Calculated properties

DFT (PBEsol) predicts that KTlCl₂ (#164) (at the lattice parameters of KTlBr₂) has a calculated smallest direct gap of 3.558 eV.
WC gives CdZn₂O₃ (#156) (remark: doubtful: it includes the strain energy of another functional's geometry) a formation energy of -1.34 eV/atom.